## (001)-oriented C3Hf2Mo2 surface [C2/m], 15.6 Å thick film
HSE12s results
density of states within about 0.2 eV of the Fermi level: 0.352 states/eV per atom

## (001)-oriented HfO8Ti2V surface [Immm], 9.9 Å thick film
DFT-PBEsol results
magnetic moment: 0.08 μB/atom